First-principles data

With DFT-r2SCAN, we obtain for tetragonal NbVFe2 (P4/mmm) an absorption of a small sphere in water (400 to 700 nm) of 12 μm²/μm³ and an absorption of a small sphere in water (700 to 1350 nm) of 4.4 μm²/μm³.

Calculations on hexagonal NbCrP (P-62m) with DFT-r2SCAN yield a field gradient Vzz (Nb) of -4.58 ×10²¹ V/m², a field gradient's asymmetry (Nb) of 0.27, a quadrupole coupling size (Nb) of 35.5 MHz, a highest NQR line (Nb) of 5.87 MHz, a field gradient Vzz (Cr) of -0.78 ×10²¹ V/m² and a field gradient's asymmetry (Cr) of 0.34.